Computed values

SnSi11 (space group C222), +1.5% biaxial strain in the (001) plane
functional: r2SCAN meta-GGA
DOS within ~0.4 eV of EF: 0.342 states/eV per atom
average in-plane stress (tensile positive): 2.881 GPa